{"formula": "samarium tantalum oxynitride (SmTaON2)", "sg": "P212121", "xc": "PBE", "mass per unit volume [g/cm³]": 9.62}
{"formula": "scheelite-type gadolinium lithium fluoride", "xc": "PBE", "mass per unit volume [g/cm³]": 5.17, "energy above the convex hull of competing phases [meV/atom]": -27, "crystal binding energy relative to isolated atoms [eV atom⁻¹]": 5.36}
{"formula": "Sc3IrC4", "sg": "Immm", "xc": "r2SCAN", "mass per unit volume [g/cm³]": 6.69, "crystal binding energy relative to isolated atoms [eV atom⁻¹]": 6.83, "total density of states (TDOS) at E_F [per eV per atom]": 0.28}
{"formula": "Tl2MnTeO6", "sg": "P-31c", "xc": "r²SCAN+rVV10", "mass per unit volume [g/cm³]": 7.05, "energy above the convex hull of competing phases [meV/atom]": -49, "crystal binding energy relative to isolated atoms [eV atom⁻¹]": 4.17}
{"formula": "Hf2CuSb3", "sg": "P-4m2", "xc": "r2SCAN", "mass per unit volume [g/cm³]": 10.02, "energy above the convex hull of competing phases [meV/atom]": 50, "crystal binding energy relative to isolated atoms [eV atom⁻¹]": 4.44, "total density of states (TDOS) at E_F [per eV per atom]": 0.49}
{"formula": "HgXe", "sg": "Pm-3m", "xc": "r²SCAN+rVV10", "mass per unit volume [g/cm³]": 5.96, "energy above the convex hull of competing phases [meV/atom]": 212, "crystal binding energy relative to isolated atoms [eV atom⁻¹]": 0.25}
{"formula": "Ca2Tb3GeSi2", "sg": "Cmcm", "xc": "r2SCAN", "mass per unit volume [g/cm³]": 5.55, "energy above the convex hull of competing phases [meV/atom]": 42, "total density of states (TDOS) at E_F [per eV per atom]": 0.12}
{"formula": "GdCrF6", "sg": "Fm-3m", "xc": "r²SCAN+U", "mass per unit volume [g/cm³]": 3.83, "energy above the convex hull of competing phases [meV/atom]": 64}
{"formula": "Cs2Fe3As4", "sg": "Ibam", "xc": "r2SCAN", "mass per unit volume [g/cm³]": 5.06, "energy above the convex hull of competing phases [meV/atom]": 118, "crystal binding energy relative to isolated atoms [eV atom⁻¹]": 3.29}
{"formula": "KFeF5", "sg": "P4/mmm", "xc": "r²SCAN+U", "mass per unit volume [g/cm³]": 2.85, "energy above the convex hull of competing phases [meV/atom]": 8}
{"formula": "BaSr3MgSe5", "sg": "R3m", "xc": "r2SCAN", "mass per unit volume [g/cm³]": 4.58, "energy above the convex hull of competing phases [meV/atom]": 57, "crystal binding energy relative to isolated atoms [eV atom⁻¹]": 4.32}
{"formula": "TiMoPd6", "sg": "P63/mmc", "xc": "r2SCAN", "mass per unit volume [g/cm³]": 10.87, "energy above the convex hull of competing phases [meV/atom]": 71, "crystal binding energy relative to isolated atoms [eV atom⁻¹]": 4.68, "total density of states (TDOS) at E_F [per eV per atom]": 0.49}
{"formula": "CaAlSi", "sg": "C2/m", "xc": "r2SCAN", "mass per unit volume [g/cm³]": 2.44, "energy above the convex hull of competing phases [meV/atom]": 35, "crystal binding energy relative to isolated atoms [eV atom⁻¹]": 3.86, "total density of states (TDOS) at E_F [per eV per atom]": 0.32}
{"formula": "Ag3BiS3", "sg": "R3c", "xc": "r2SCAN", "mass per unit volume [g/cm³]": 6.53, "energy above the convex hull of competing phases [meV/atom]": 15, "crystal binding energy relative to isolated atoms [eV atom⁻¹]": 3.04}
{"formula": "Cr2GeO4F2", "sg": "P42/mnm", "xc": "PBE", "mass per unit volume [g/cm³]": 4.93, "crystal binding energy relative to isolated atoms [eV atom⁻¹]": 4.94}
{"formula": "CsTaS4", "sg": "Cmcm", "xc": "r²SCAN+rVV10", "mass per unit volume [g/cm³]": 4.45, "crystal binding energy relative to isolated atoms [eV atom⁻¹]": 4.60}